Calculated properties

At the RPBE on r2SCAN geometries level, substitutional manganese on the nitrogen site in HfN (hafnium mononitride) in Fm-3m (remark: not checked against measurements) shows a dissolution energy of Mn with bulk Mn and N2 as reference states of 6.56 eV.